[r2SCAN+rVV10] pyridine adsorbed on the pristine TaC(100) facet, coverage 0.78 per nm², intact: length of the shortest adsorbate-to-surface N-Ta bond = 2.33 Å, largest adsorption-induced change in C-N bond length = 0.013 Å